(0001)-cut slab of B4 (wurtzite, P63mc) GaN with 6 cationic layers and vacuum on both sides, 2×2 supercell, 2 OH⁻ adsorbed on the positive surface and as many H⁺ on the negative surface per 35 Å² cell; r2SCAN on r2SCAN+rVV10 geometries (remark: not checked against measurements; unsure, as the film's gap is nearly or fully closed in r2SCAN+rVV10; sensitive to the arrangement of H); E_vac(P+ face) − E_vac(P− face): -3.06 eV
unsupported 5-cation-layer (111) slab cleaved from ferroelectric o-Hf₀.₅Zr₀.₅O₂ (Pca21), P along c, Hf and Zr ordered on alternate planes, F⁻ adsorption on the positive side and F-for-O substitution on the negative side, 2 of each per 45 Å²; r2SCAN+rVV10 (remark: not checked against measurements); E_vac(P+ face) − E_vac(P− face): 0.10 eV; Δ(E_vac − E_VBM) relative to the bare film (bulk VBM, mean of the two faces): -0.75 eV
a free-standing (011) film of 8 cation layers cut from polar orthorhombic (Pca21) ZrO2, polar axis c, with 3 × (O replaced by 2 F) on each face per 38 Å² cell; r2SCAN on r2SCAN+rVV10 geometries (remark: not checked against measurements); E_vac(P+ face) − E_vac(P− face): -0.36 eV